First-principles data

Formula & Space group & System & Theory & Remark & Result \\
\hline
In$_4$ScLu$_3$ & I4/mmm, No. 139 & - & r²SCAN & - & electronic density of states near the Fermi level (within about 0.4 eV) 0.696 states/eV per atom; highest Gamma-point phonon wavenumber of the calculated cell 195.2 1/cm; mixing energy relative to ScIn and LuIn in the P4/mmm structure 5.862 meV atom⁻¹ \\
Ir$_6$Hf$_3$MnMg$_2$ & Immm, No. 71 & - & vdW-DF & - & electronic density of states near the Fermi level (within about 0.4 eV) 0.320 states/eV per atom; spin polarization near the Fermi level 0.12 %; highest spin moment of any atom 3.831 μB \\
Y2ScRh3Ni3In3 & Imm2 & +1% biaxial strain in the (010) plane & optB88-vdW & - & electronic density of states near the Fermi level (within about 0.4 eV) 0.675 states/eV per atom \\
PtCuFe$_2$ & P4/mmm, No. 123 & - & rev-vdW-DF2 & - & electronic density of states near the Fermi level (within about 0.4 eV) 0.732 states/eV per atom; spin polarization near the Fermi level -47.58 %; highest spin moment of any atom 2.780 μB \\
GaAl$_2$In$_3$P$_6$ & C2/m, No. 12 & - & BLYP & - & electronic density of states near the Fermi level (within about 0.4 eV) 0.526 states/eV per atom \\
MgNi$_2$CoC & P4/mmm, No. 123 & - & HSE06 & doubtful: the cells may be in different spin or electronic states, so their differences needn't come from the stated change & electronic density of states near the Fermi level (within about 0.4 eV) 0.334 states/eV per atom; mixing energy relative to Co$_3$MgC and Ni$_3$MgC in the Pm$\bar{3}$m structure 48.73 meV atom⁻¹ \\
Ag$_6$SbAsO$_8$ & P23, No. 195 & - & PBEsol & - & electronic density of states near the Fermi level (within about 0.4 eV) 0.371 states/eV per atom; highest Gamma-point phonon wavenumber of the calculated cell 700.1 1/cm \\
InIrCa$_2$N & P4/mmm, No. 123 & - & HISS & - & electronic density of states near the Fermi level (within about 0.4 eV) 0.383 states/eV per atom \\